CuGaW2O8 (P2), neutral Cu-on-W antisite (6-fold site), 24-atom cell by GGA-PBEsol → average outward displacement of the defect's nearest neighbors 0.080 Å, maximum host-atom displacement 0.153 Å
Cd4SSeTe2 (P3m1), neutral Cd vacancy (next to 4 Te), 32-atom cell by GGA-PBE → average outward displacement of the defect's nearest neighbors -0.287 Å, maximum host-atom displacement 0.292 Å
Y2H6P3F3 (P321), neutral F vacancy, 42-atom cell by GGA-PBE → average outward displacement of the defect's nearest neighbors 0.071 Å, maximum host-atom displacement 0.277 Å
In₂AlPAs₂ (Cm), neutral As_In defect, 30-site supercell by r2SCAN meta-GGA → average outward displacement of the defect's nearest neighbors -0.009 Å, maximum host-atom displacement 0.053 Å
Ga₂CS (Cm), neutral S_C defect, biaxially strained by +3.6% in the (101̄0) plane (ordered-cell indices), supercell of 32 atoms by GGA-PBEsol → average outward displacement of the defect's nearest neighbors 0.379 Å, maximum host-atom displacement 0.419 Å
ordered Ge₀.₄Si₀.₆ (C2/m), neutral Vac_Si defect (site 2 of 3), 30-site supercell by r2SCAN meta-GGA → average outward displacement of the defect's nearest neighbors -0.564 Å, maximum host-atom displacement 2.197 Å
TiTaCN (R3m), neutral N_C defect, 28-site supercell by r2SCAN meta-GGA → average outward displacement of the defect's nearest neighbors 0.025 Å, maximum host-atom displacement 0.035 Å
ordered Ta₀.₂₅Nb₀.₇₅O₂ (Cmmm), neutral Vac_Nb defect (site 2 of 2), 24-site supercell by GGA-PBEsol → average outward displacement of the defect's nearest neighbors 0.139 Å, maximum host-atom displacement 0.255 Å